Calculated properties

## B1 titanium carbide, at 4 GPa
GFN1-xTB (tight binding) results
remark: without LO-TO splitting
maximum zone-center phonon frequency (no LO-TO splitting): 397 cm⁻¹

## V3Nb3Si2 [R32], on the lattice of Ta3Nb3Si2
GGA-PBEsol results
average nearest-neighbor distance: 2.605 Å
average V-site bond length (14 nearest neighbors): 2.945 Å

## Co4NiAl5 [P4/m], -2.4% biaxial strain in the (001) plane
MEAM (force field) results
ΔE vs. the undeformed cell: 11.52 meV atom⁻¹
mean in-plane normal stress in the tension-positive convention: -6.796 GPa

## WMoS2Se2 [P-6m2]
PBE+D3(BJ) results
remark: doubtful
static dielectric constant: 14

## HfZrN2O [Cm], +1.5% biaxial strain in the (010) plane
r²SCAN results
remark: doubtful
CBM effective mass: 1.86 m0

## β-yttrium pyrosilicate [C2/m], +3% uniaxial strain along [001], other dimensions held
r²SCAN results
average nearest-neighbor distance: 1.752 Å
minimum distance from O to its nearest neighbors: 1.634 Å
longest O bond length in the first coordination shell: 1.644 Å

## WSnS4 [P-6m2]
SevenNet-l3i5+D3(BJ) (machine-learned potential) results
G_VRH: 27.38 GPa
Hill-averaged Young's modulus: 70.92 GPa
second-order elastic constant C11: 163.0 GPa
second-order elastic constant C12: 73.83 GPa
second-order elastic constant C13: 16.54 GPa
second-order elastic constant C33: 62.82 GPa

## Ti3V2CN4 [R-3m]
LDA results
unit cell dimension a: 2.926 Å
lattice parameter c: 35.77 Å
crystallographic density Dx: 5.891 g/cm³
average nearest-neighbor distance: 2.062 Å